WMo2VTe8 in No. 187, neutral molybdenum self-interstitial, cell size N_atoms = 36 | DFT-r2SCAN (remark: doubtful: the moment doesn't fit the electron count, so bands are partly filled on this k-mesh) | total spin moment per cell 0.625 μB | largest local spin magnetic moment μ_spin 0.262 μB
Y5Ga2Sn in No. 69, neutral tin-on-gallium antisite, cell size N_atoms = 32 | HISS | N(E) within ~0.4 eV of EF 0.629 states/eV per atom